Computed values

Compound; Space group; Case; Functional; Remark; Dissociative adsorption barrier of gas-phase NH3 (MLIP, on MLIP-relaxed structures) [eV]; Energy barrier for NH3(ads) dissociation from a machine learning force field (MLFF), with structures optimised by the same model [eV]; Transition-state energy E_TS for dissociative adsorption of NH3 (ML force field for both relaxation and energies) [eV]
TbZr2Te4; C2/m; (001) surface; PET-MAD, on structures that it relaxed and DFT didn't; on (001), N next to Tb, H to Tb and Te; 0.01; 1.32; 0.01